{"formula": "cinnabar-type HgSe", "sg": "P3221", "xc": "evGW0 from r²SCAN", "least direct gap by evGW0 [eV]": 1.65, "experiment": "HgSe (F-43m): band gap = 0.0 eV (zero-gap material)"}
{"formula": "Mg3Pr4Rh2", "sg": "P2/m, no. 10", "xc": "r2SCAN", "remark": "−0.04 eV and +0.21 eV on other faces", "adsorption energy of CH3 by r2SCAN [eV]": 0.29}
{"formula": "chalcopyrite magnesium germanium arsenide", "case": "put: Na, on: Mg, density: 19, kelvin: 700, level: hse06-edges", "xc": "py-sc-fermi, on r²SCAN's energies with HSE06's band edges", "log10 of the free holes per cm³ at 700 K": 15.3, "Fermi level at 700 K, above the valence-band top [eV]": 0.55}
{"formula": "AlN2Y3(10-10) slab", "sg": "P63/mmc, no. 194", "xc": "the study of a molecule's splitting in DFT (r²SCAN, on a path from the gas that only a learned potential relaxed)", "remark": "on (10−10)", "barrier to splitting gaseous H2 in r2SCAN [eV]": 0}
{"formula": "Cu32Ga15NiSc16", "sg": "Im-3m, no. 229", "case": "NM calculation", "xc": "r2SCAN", "energy of formation [eV/atom]": -0.38}
{"formula": "BiInTa2O8", "sg": "P-1", "case": "(-111) surface", "xc": "r2SCAN", "surface energy [J/m2]": 1.04}
{"formula": "GeSc2Te4", "sg": "C2/m, no. 12", "xc": "the study of doping limits (r²SCAN, against HSE06's band edges)", "p-type doping limit above the valence-band top [eV]": 0.61, "n-type doping limit below the conduction-band bottom [eV]": 1.03, "lower doping limit [eV]": 0.61}
{"formula": "Eu7Er8TaTe16", "sg": "R-3m", "xc": "r²SCAN+rVV10", "energy of formation [eV/atom]": -1.55}
{"formula": "BaIn2Rh", "sg": "Cmcm, no. 63", "xc": "r2SCAN", "volume [Å³/atom]": 26.1}
{"formula": "ordered In1.5Al0.5O3", "sg": "R-3, no. 148", "xc": "HSE06", "complexity factor of the electrons in HSE06": 1, "electron mass in HSE06, in the lightest direction [mₑ]": 0.26, "electron mass in HSE06, in the heaviest direction [mₑ]": 0.28, "assured complexity factor of the electrons in HSE06": 1, "assured density-of-states mass of the electrons in HSE06 [mₑ]": 0.26, "least vertical distance from the electrons' band to the next, near its edge, in HSE06, up to 5 eV [eV]": 3.81}
{"formula": "Ag2HgSSe3Si", "sg": "Cm, no. 8", "case": "Fe in an interstitial position", "xc": "the study of a defect (r²SCAN+rVV10, against HSE06's band edges)", "defect's formation energy in mid-gap, under the growth that favours it [eV]": 1.11, "interstitial's formation energy in mid-gap, from its element [eV]": 0.80}
{"formula": "AcAs5(100) slab", "sg": "P21/m, no. 11", "xc": "r2SCAN", "adsorption energy of whole CH4 in r2SCAN [eV]": -0.19}
{"formula": "B8F32Ga7Re(100) slab", "sg": "P1, no. 1", "xc": "r2SCAN", "surface energy [J/m2]": 0.14}
{"formula": "AgLaMg", "sg": "P-62m, no. 189", "xc": "r2SCAN", "net moment [μB/atom]": 0.00}
{"formula": "Cl6IrNi", "sg": "C2, no. 5", "xc": "r²SCAN+rVV10", "bulk modulus [GPa]": 27}
{"formula": "Pd4Y3(4-3-11) slab", "sg": "R-3, no. 148", "xc": "r2SCAN", "work function [eV]": 3.41}
{"formula": "BMoTa(110) slab", "sg": "P4/mbm, no. 127", "xc": "r2SCAN", "surface energy [J/m2]": 3.48}
{"formula": "Bi15S48Sc16Ta", "sg": "R3, no. 146", "xc": "HSEsol", "remark": "the magnetic order is undecided", "largest atomic moment [μB]": 0.93, "magnetisation [T]": 0.01}
{"formula": "Rb2BaCl6", "sg": "P-1", "xc": "HSE06", "calculated band gap [eV]": 3.90}
{"formula": "Al3Ru", "sg": "P42/mnm, no. 136", "xc": "r²SCAN+rVV10", "volume [Å³/atom]": 17.2}
{"formula": "Al2N2O3SiSr", "sg": "P212121, no. 19", "xc": "r2SCAN", "calculated least direct gap [eV]": 3.63}
{"formula": "Au2CeIn(211) slab", "sg": "Fm-3m, no. 225", "xc": "PBEsol", "work function [eV]": 3.58}
{"formula": "Ba2La2MgTi3O12", "sg": "R-3m", "case": "(10-17) surface", "xc": "r2SCAN", "surface energy [J/m2]": 1.18}
{"formula": "Rh5SnTi2", "sg": "Pbam, no. 55", "xc": "r²SCAN+rVV10", "bulk modulus [GPa]": 224}